DFT results

## Ti(CH3C(CH3)O) bound to the mixed N–Ti termination of TiN(100)
rev-vdW-DF2 results
closest Ti(ads)–N(surf) contact: 1.93 Å
shortest adsorbate-surface Ti-Ti bond length: 2.83 Å
closest O(ads)–Ti(surf) contact: 2.06 Å
length of the Ti–C bond in the adsorbed state: 2.12 Å
r_max(C–C), adsorbate-internal bonds: 1.52 Å
length of the Ti–O bond in the adsorbed state: 1.90 Å